We ran ωB97M-V/C-PCM//B3LYP-D4 on the aqueous cleavage of the Si-Sn bond of SiH2(OH)-SnH3 (a cluster model of SiGeSn) by HF2⁻ (3 further explicit waters, etchant at 1 mol/L, associative path) (remark: this method missed its lab check) and found that its free energy of the pre-reaction complex with respect to the isolated reactants at 25 °C is 21.5 kJ mol⁻¹, its relative Gibbs energy of intermediate 1 (adduct, 25 °C, separated reactants = 0) is 20.0 kJ mol⁻¹, its G_rel of intermediate 2 after bond scission and attachment of a new group to the center (25 °C, reference: separated reactants) is -13.9 kJ mol⁻¹, its relative Gibbs energy of TS3 at 25 °C (Si-F bond formation and H transfer, separated reactants = 0) is 8.8 kJ mol⁻¹, its relative free energy ΔG of the bond-cleaved intermediate Int3 bearing a new group on the centre at 25 °C (separated reactants taken as zero) is -8.0 kJ mol⁻¹ and its Gibbs free energy of INT4 relative to the separated reactants (bond broken, new group on the centre) at 25 °C is -27.5 kJ mol⁻¹. When Ti on Zr's site in HfZrO4 [Cmmm] is calculated with DD-RSH-CAM (remark: less sure for a partly filled d or f shell; the carriers may be the host's own; a charge may not be stable; this method missed its lab check), the (2-/1-) CTL below the CBM is 0.68 eV. When an O atom (bonded to 1 Ga and 3 Zn; 3.09 Å from the defect) at an O vacancy holding two H (charge 0; as two H on metals; the missing O was bonded to 1 Ga and 3 Zn; nearest metals Ga at 1.7 Å, Zn at 2.2 Å, Zn at 2.4 Å, Zn at 2.5 Å and Zn at 3.3 Å) in non-crystalline Ga-Zn oxide of metal composition Ga:Zn = 1:2 is calculated with r2SCAN (remark: not checked against measurements; a learned potential made the glass; includes a lasting rearrangement of the glass; with the core hole its sign may differ), the O 1s XPS binding energy shift (initial-state approximation) referenced to the mean of all O sites in the defect-free film is 0.71 eV and the change in the atom's initial-state O 1s binding energy on introducing the defect is 0.35 eV. When amorphous In₂O₃ containing an H_i defect (180-atom supercell, sample 3) is calculated with r2SCAN + transition-state theory (remark: a learned potential made the glass; not checked against measurements), the isotope ratio of diffusion coefficients D_H/D_D at T = 100 °C is 1.3, the isotope ratio of diffusion coefficients D_H/D_D at T = 200 °C is 1.2, the isotope ratio of diffusion coefficients D_H/D_D at T = 300 °C is 1.2 and the isotope ratio of diffusion coefficients D_H/D_D at T = 400 °C is 1.2. When Mo on Ti's site in tetragonal SrTiO3 [I4/mcm] (net spin 0 μB at charge +2 and 1 μB at charge +1) is calculated with HSE06 + one-dimensional multiphonon theory (remark: the carrier changes its orbital on the way; depends on the cell's size; may include a distortion of the host itself; depends on where the coupling is taken; such values missed their lab check badly, and real capture can be far faster), the direct multiphonon hole capture cross-section at room temperature, charge state +1 is 4.6e-22 cm², the direct multiphonon hole capture cross-section at 150 K, charge state +1 is 1.5e-22 cm², the direct multiphonon hole capture cross-section at 450 K, charge state +1 is 2e-21 cm², the direct multiphonon rate coefficient for hole capture at room temperature into the defect with initial charge q = +1 is 3e-15 cm³/s and the E_a(σ_p) near 300 K, q = +1 before capture is 0.08 eV. When the gas-phase dissociation GeF(hmds)⁻ → GeF + hmds⁻ (hmds: bis(trimethylsilyl)amido) is calculated with ωB97M-V//ωB97X-D3(BJ) (remark: not checked against measurements), the reaction energy for dissociation at 0 K is 2.08 eV. We ran transition-state theory on r2SCAN+rVV10 on the reaction Si-O + CH3OH → Si-OCH3 + H-O of one molecule with one Si-O bond in BPSG (Si₂₈B₆P₄O₇₅ model, Si:B:P = 14:3:2) (a single typical 1.61 Å bond between the attacked Si (bound to 4 O) and the leaving O (bound to 2 Si, bond angle 137°)) (remark: not checked against measurements; the glass is a bond-switching model; the highest of 2 saddles; no tunnelling or back reaction) and found that its log₁₀(k_0/s⁻¹) at 900 °C, with the zero-point term absorbed into the prefactor k_0 is 13.2. We ran LAK on r2SCAN+rVV10 geometries on Re-substituted 2H-MoS₂ (P63/mmc, 2% of Mo replaced, N_Re = 3.7×10²⁰ cm⁻³) (periodically doped bulk layered solid, neutral dopants, cell held at the pristine r2SCAN+rVV10 size and shape, no spin-orbit interaction) (remark: not checked against measurements; its carriers are neither clearly free nor bound; the conduction band edge is ill-defined) and found that its energy shift upon doping of the lowest majority-spin level of the split conduction band minimum is -0.085 eV, its share of spectral weight held by the lowest level resulting from the splitting of the majority-spin CBM is 23 %, its shift of the second-lowest majority-spin component of the split CBM relative to the undoped CBM is -0.026 eV and its percentage spectral weight of the second-lowest split CBM level, majority-spin channel is 69 %. We ran RPBE at r2SCAN's lattice on Li_Ga–Mn_Ga in GaN (charge state -1, Cs symmetry) and found that its interatomic distance d_Li–N from the defect Li, averaged over 3 adjacent N atoms is 1.979 angstrom. We ran HSE06 on N_O–Zr_Si in α-quartz O₂Si (charge +2, spin 1/2, about C1 symmetry, nucleus: O with 1 N at 1.32 Å, 1 Si at 1.74 Å and 1 Zr at 2.89 Å, 1.32 Å from the atom with the most spin) and found that its ¹⁷O A-tensor eigenvalue of smallest magnitude is 17.2 MHz, its intermediate-magnitude principal value of the ¹⁷O hyperfine tensor is 20.8 MHz, its ¹⁷O principal hyperfine coupling constant (largest in magnitude) is -138 MHz and its core contribution to the ¹⁷O Fermi contact term is 42.1 MHz. When the adsorbed product of the step O-H* + O-Ta(NMe2)4* → (O)2Ta(NMe2)3* + HNMe2 (earlier: Ta(NMe2)5 binds at O-H and loses NMe2 as HNMe2) on a-InGaZnO₄ functionalized with OH at 6.9 groups/nm² (at a coverage of 0.86/nm²) is calculated with r2SCAN on r2SCAN+rVV10 geometries (remark: one small patch, and a learned potential made the glass; the surface is metastable, as it has a lower form; the product may have lower forms), the adsorption-induced vacuum level shift ΔE_vac (relative to the surface without adsorbate) is -0.99 eV. We ran HSE06 on r2SCAN geometries on an O atom (bonded to 2 Ga and 1 Zn at 1.82 to 2.02 Å) in non-crystalline Ga-Zn oxide of metal composition Ga:Zn = 5:1 (pristine, quenched model 5) (remark: such values missed their lab check; a learned potential made the glass) and found that its ¹⁷O quadrupolar coupling constant C_Q is 3.72 MHz. When an extra Rh atom in borophosphosilicate glass at a 3:2:14 ratio of B to P to Si (defect charge +3, E_F at mid-gap, mean over cells (lowest-energy site in each)) is calculated with r2SCAN+rVV10 on r2SCAN geometries (remark: not checked against measurements; the glass is a bond-switching model), the insertion energy relative to bulk Rh is 9.05 eV and the dissolution energy with respect to a free Rh atom is 3.26 eV. When the Oᵢ defect in AsGeSe [Pnna] (chemical potentials referenced to the elemental phases) is calculated with HSE06 (remark: a lower state may be missing; not checked against measurements), the formation energy with the Fermi level at midgap is -0.89 eV and the defect formation energy of the 0 charge state for E_F at the valence band edge is -0.89 eV. We ran RPBE on r2SCAN geometries on one impact of a neutral 15 eV Ar atom on adsorbate-free amorphous Al₂O₃ (at normal incidence, aiming point 0.1 Å from the highest-lying atom (O), impact line 0.10 Å from top O and 1.49 Å from Al 0.5 Å deeper than the top, slab temperature 0 K) (remark: not checked against measurements; one trajectory, not a mean; a learned potential made the glass) and found that its net energy change of the relaxed slab plus any departed species at rest, relative to the pristine slab and the free projectile is 1.95 eV. We ran DD-PBE0 on HSE06 geometries on Al_Hf–W_Hf in monoclinic HfO₂ [P2₁/c] (charge -2, spin 3/2, about C1 symmetry, nucleus: W with 6 O at 2.02 to 2.23 Å, part of the defect and with the most spin) and found that its net spin within the atom's Voronoi cell is 2.256 electrons. We ran ωB97M-V/SMD//B3LYP-D4 on the aqueous cleavage of the Si-O bond of Si(C(CH3)3)(CH3)2-OSiH3 (a cluster model of a silylated oxide or low-k film) by F⁻ (1 M etchant, 3 more waters treated explicitly, associative channel) (remark: this method missed its lab check) and found that its electronic energy of the reactant complex relative to the isolated reactants is -30.3 kJ mol⁻¹, its E_el(TS1, Si-F formation) − E_el(separated reactants) is 34.2 kJ mol⁻¹, its relative electronic energy of the adduct intermediate (separated reactants set to zero) is 18.6 kJ mol⁻¹, its electronic energy of the second saddle point (Si-O breaking) relative to the separated-reactant asymptote is 27.2 kJ mol⁻¹ and its electronic energy ΔE of the product complex referenced to the free reactants is -4.2 kJ mol⁻¹. When an O atom (bonded to 2 Hf at 1.92 to 1.98 Å with an angle of 116°; 2.4 Å from the defect's centre; 1.2 Å into the amorphous HfO2 from the interface) at an O vacancy (charge +1; spin moment 1 μB; 3.2 Å into the amorphous HfO2 from the interface) in a stack of non-crystalline HfO₂ on top of a single WS₂ monolayer is calculated with r2SCAN ΔSCF on HSE06+D3(BJ) geometries (remark: atoms' shifts narrowly missed their lab check; one small model of the interface; the mean of any spin-split line), the O 1s CLS vs. the same atom with the defect absent is 0.57 eV. When the gas-phase protolysis ZrF4 + H2O2 → Zr(OOH)F3 + HF is calculated with PW6B95-D3(BJ)//ωB97X-D3(BJ) (remark: the same calculation in ωB97M-V missed its lab check on transition metals' reaction enthalpies), the ΔH_r(T = 298 K) is 28.1 kJ mol⁻¹. When C on P's site next to Sn on In's site in zinc-blende InP [F-43m] (charge 0, C3v symmetry, local vibrational mode: the 2nd highest of 2, 2-fold degenerate) is calculated with HSE06 at r2SCAN's lattice, the harmonic vibrational frequency (64-site supercell, single k-point) is 521 cm-1. When the Rh_Ti defect in rutile O₂Ti [P4₂/mnm] (+1 charge state, spin-1, near-Cs symmetry) is calculated with HSE06, the total oxygen spin population is 0.94 electrons, the total rhodium spin population is 1.10 electrons and the total titanium spin population is -0.04 electrons. When N_O near the a-HfO₂/a-InGa₃Zn₂O₈ interface (5.5 Å from interface 1 in a-HfO₂, coordinated by 4 Hf) is calculated with HSE06 (remark: one site in one model; one charge is only metastable; includes a wider rearrangement of the stack; this method missed its lab check), the E_t − E_v (+2/+1), a-InGa₃Zn₂O₈ is 3.02 eV, the trap depth below the conduction band of amorphous InGa₃Zn₂O₈, +2/+1 transition is -0.16 eV, the E_t − E_v (+2/+1), a-HfO₂ is 2.49 eV and the trap depth below the conduction band of amorphous HfO₂, +2/+1 transition is 3.06 eV. We ran r2SCAN on the Taᵢ defect in NV [P6̄m2] (remark: not checked against measurements; it pushes an atom of V off its site) and found that its heat of solution of Ta from bulk tantalum is 9.73 eV. We ran optB88-vdW//rev-vdW-DF2 on Mo(N(CH3)2)4 adsorbed on Mo(321) precovered with 5.4 CH3 per nm² (supercell area of 1.67 nm²) (remark: the same calculation in rev-vdW-DF2 missed its lab check on clean surfaces; the layer rearranges into a higher form than its reference, and a lower one may exist; an adsorbed state may be short-lived; the search may have missed a lower arrangement of the layer) and found that its ΔΔE_ads vs. clean surface (positive = weaker binding) is 2.03 eV.